DFT results

* cubic perovskite BaSnO3, (211)-oriented surface: r²SCAN+rVV10 specific surface energy 1.65 J/m^2
* La3SiTe2 (space group Fddd), (102) surface: r²SCAN+rVV10 workfunction 3.05 eV
* Mn5RhAs3 (space group Amm2): r2SCAN shear modulus of elasticity 40 GPa, Young's modulus 104 GPa
* NaPb2S3 (space group Immm): r2SCAN calculated density 6.08 g/cm^3, energy above the convex hull of competing phases 27 meV/atom, atomization energy per atom 3.35 eV/atom, DOS at E_F 0.43 per eV per atom
* ordered MgTe0.75Se0.25 (space group P-4m2): HSE06 calculated band gap E_g 3.06 eV
* Co2P (space group P-6): r2SCAN total magnetic moment per atom 0.00 μ_B/atom
* BaSi6N8 (space group Imm2): AFQMC on cohesion (against r²SCAN) AFQMC correction to E_coh 0.06 eV/atom
* YFe3Al9 (space group C2/m): r2SCAN B_0 111 GPa
* pyrochlore Gd2Ru2O7: r2SCAN B_0 206 GPa
* Cs2NaYCl6 (space group Fm-3m), (110)-oriented surface: r²SCAN+rVV10 specific surface energy 0.31 J/m^2
* CaB2C2 (space group I4/mcm), temperature: 300: Boltzmann equation in PET-MAD, on a structure that the potential relaxed and DFT didn't coherence fraction κ_C/κ_L at 300 K (MLIP, BTE) 1.65 %, fraction of the scattering of heat-carrying phonons arising from four-phonon (4ph) processes at 300 K in a Boltzmann transport calculation with a machine learning interatomic potential (MLIP) 8.1 %, phonon mean free path at which the normalized cumulative κ_L reaches 0.5 (BTE with an MLFF, T = 300 K) 22.9 nm, a-axis lattice thermal conductivity at 300 K (BTE, machine-learned potential) 37.34 W/m·K, phononic thermal conductivity κ_ph parallel to the crystallographic b axis at 300 K from the BTE with a machine learning potential (MLP) 37.34 W/m·K, MLIP-based BTE lattice thermal conductivity along c at 300 K 14.62 W/m·K
* hexagonal diamond Si (space group P63/mmc): LAK ΔH_f 0.02 eV/atom
* TiMnPt2 (space group P4/mmm), double counting: fixed, bands: r2scan, kelvin: 600: r²SCAN+DMFT at 600 K with a fixed double counting, paramagnetic energy gap from paramagnetic DMFT 0.0 eV, largest long-lived local moment along one axis in paramagnetic DMFT 3.80 μB, largest equal-time local moment along one axis in DMFT 3.92 μB
* Rb3YF6 (space group I4/mmm): diffusion Monte Carlo on cohesion (with LDA's fixed nodes) DMC cohesive energy 4.691 eV/atom
* CdBeS2 (space group Pna21): r²SCAN+rVV10 B_0 79 GPa
* perovskite ErMnO3: r2SCAN (remark: 4f moments left out) total magnetic moment per atom 0.00 μ_B/atom
* half-Heusler LiGaSi: r2SCAN ΔH_f -0.21 eV/atom
* SrH(OH) (space group P21/m): r2SCAN shear modulus of elasticity 20 GPa, Young's modulus 50 GPa
* V3C2 (space group Immm): r2SCAN B_0 225 GPa
* Mn3Fe26 (space group R3m): r2SCAN ΔH_f 0.14 eV/atom
* Bi2Mn2O7 (space group C2/m): r²SCAN+U volume per atom 15.5 Å^3/atom
* IrPS (space group P213): HSE06 ΔH_f -0.95 eV/atom
* half-Heusler ScPdBi (space group F-43m): r2SCAN ΔH_f -0.91 eV/atom
* Lu6Ni2Ga (space group Immm): r2SCAN shear modulus of elasticity 35 GPa, Young's modulus 89 GPa
* Ca8As5Br (space group I-4): HSE06 calculated direct band gap 2.10 eV
* Ca2HfO4 (space group Pbam): PET-MAD corrected by r²SCAN, by classical dynamics mean linear thermal expansion coefficient from 300 to 1200 K by molecular dynamics with a DFT-corrected potential 12.7 ppm/K
* Sr2Ca2As2O (space group I4/mmm): r²SCAN+rVV10 calculated density 4.12 g/cm^3, energy above the convex hull of competing phases -82 meV/atom, atomization energy per atom 4.48 eV/atom
* Mg2AsN3 (space group Cmc21), (010)-oriented surface: r2SCAN specific surface energy 1.51 J/m^2
* A15 Nb3Pt (space group Pm-3n): r2SCAN calculated density 11.38 g/cm^3, energy above the convex hull of competing phases -15 meV/atom, atomization energy per atom 6.70 eV/atom, DOS at E_F 1.36 per eV per atom [experiment: density 11.5 g/cm³]
* ordered Sn0.5Ge0.5O2 (space group P2/c): r2SCAN total magnetic moment per atom 0.00 μ_B/atom
* CrVO4-type VPO4: r²SCAN+U+rVV10 calculated density 3.81 g/cm^3, energy above the convex hull of competing phases -55 meV/atom
* Nb2MnCo3 (space group P63/mmc): r2SCAN volume per atom 13.2 Å^3/atom